Calculated properties

[PBEsol+DMFT] Ni2AuCuN in P4/mmm: largest lasting magnetic moment of any d shell in the paramagnetic regime = 0.146 Bohr magnetons, largest instantaneous d-electron local moment = 1.038 Bohr magnetons, quasiparticle mass enhancement = 1.514
[DFT-PBEsol] Ba4TiSn2RuO12 in R-3m: net magnetic moment μ = 0.10 μB/atom
[DFT (r2SCAN)] BaAgAlF6 in P312, 3 GPa: median photon energy of the optical transitions = 14.75 eV
[DFT-PBEsol] La2TaNbO8 in C2: atomic volume = 13.5 Å3/atom
[rev-vdW-DF2] Zn3SiSe2F6 in P-3m1: atomic volume = 16.8 Å3/atom
[PET-OMat-S+D3(BJ) (machine-learned potential)] Cd3MgS2Te2 in Pmm2, biaxially strained by +1.6% in the (100) plane: atomic volume = 29.4 Å3/atom
[WC] LiMgSc8Ag2Zn4 in P2/m: calculated energy band gap = 0.00 eV
[hybrid DFT (HSE06)] Fe4ZnGa3 in R-3m: atomic volume = 13.6 Å3/atom
[hybrid DFT (HSE06)] MgGa2SnN4 in Fmm2: unit cell dimension a = 4.638 Å, c = 9.313 Å, ρ = 5.611 g/cm3, average nearest-neighbor distance ⟨dNN⟩ = 1.990 Å
[DFT-PBEsol] V5Mo4 in P-3m1 (remark: without LO-TO splitting): maximum zone-center phonon frequency (no LO-TO splitting) = 293 cm-1
[DFT (r2SCAN)] RbMg4Sb3 in P4/mmm, +1% strain applied along the [001] axis: atomic volume = 31.6 Å3/atom
[AM05] WC-type RuB: density of states within about 0.2 eV of the Fermi energy = 0.282 states/eV per atom, avg. Fermi velocity vF = 6.508 10⁵ m/s